Computed values

crystal & functional & remark & result \\
\hline
tetragonal YSi$_{2}$(103)/rhombohedral Bi$_{2}$Te$_{2}$Se(0001) interface & r2SCAN+rVV10 & - & minimum atom–atom distance between film and substrate 3.14 angstrom; interface dipole -0.106 eV \\
PtGa2 on ZnSe(001) & DFT (r2SCAN) & - & γ$_{int}$ 0.855 J/m^2 \\
I4/mmm Ba4Sb2O(001) on I-42d CdGeAs2(100) & r2SCAN+rVV10 with HSE06 band edges & - & valence band offset (film relative to the substrate) 0.359 eV; conduction band offset (film relative to the substrate) 0.862 eV \\
CdTe$_{0.0625}$S$_{0.9375}$/MgSe on InP(001) & HSE06 with spin–orbit coupling & - & conduction band offset (second layer relative to the first layer) 1.23 eV; valence band offset (first layer relative to the second layer) 0.505 eV; computed band gap E$_{g}$ of the first layer 1.79 eV; computed band gap E$_{g}$ of the second layer 3.52 eV \\
Cmcm TaB(010) on F-43m AlP(110) & r2SCAN+rVV10 with HSE06 band edges & this method failed a lab check: a barrier's change between two metals on one substrate & Schottky barrier Φ$_{n}$ 0.979 eV; Schottky barrier Φ$_{p}$ 1.29 eV \\
cubic SrO(100)/tetragonal TeO$_{2}$(100) interface & r2SCAN+rVV10 & - & work per unit area to separate the interface into two free surfaces 0.920 J/m^2; minimum atom–atom distance between film and substrate 1.92 angstrom; interface dipole -1.42 eV \\
tetragonal CuAl$_{2}$(110)/SiC(110) [F$\bar{4}$3m] Schottky contact & r2SCAN+rVV10 with HSE06 band edges & this method failed a lab check: a barrier's change between two metals on one substrate & Schottky barrier Φ$_{n}$ 0.516 eV; Schottky barrier Φ$_{p}$ 1.71 eV \\
Pm-3m KMgF3(110) on Pmc21 ScAlN2(110) [wurtzite (10-10)] & r2SCAN+rVV10 & - & work per unit area to separate the interface into two free surfaces 1.15 J/m^2; minimum atom–atom distance between film and substrate 1.79 angstrom; interface dipole -0.439 eV \\
β-Zr$_{2}$N$_{2}$S(10$\bar{1}$0)/orthorhombic Al$_{2}$TiO$_{5}$(011) junction & r2SCAN+rVV10 with HSE06 band edges & - & valence band offset (film relative to the substrate) 2.12 eV; conduction band offset (film relative to the substrate) -1.17 eV \\
L12 ThRh$_{3}$(100)/cubic NbO(100) interface & r2SCAN+rVV10 & - & work per unit area to separate the interface into two free surfaces 5.77 J/m^2; minimum atom–atom distance between film and substrate 2.18 angstrom; contact potential 1.42 eV \\
η′-Cu$_{6}$Sn$_{5}$(100)/cubic VH$_{2}$(110) interface & r2SCAN+rVV10 & - & work per unit area to separate the interface into two free surfaces 1.85 J/m^2; minimum atom–atom distance between film and substrate 1.67 angstrom; contact potential 0.604 eV \\
tetragonal Ta$_{2}$Ni(101)/hexagonal VP(10$\bar{1}$0) interface & r2SCAN+rVV10 & - & work per unit area to separate the interface into two free surfaces 4.19 J/m^2; minimum atom–atom distance between film and substrate 2.10 angstrom; contact potential -0.472 eV \\